Simulation summary

Compound  Symmetry  Theory  Bulk modulus [GPa]
AsRhSe  Pbca  r2SCAN+rVV10  145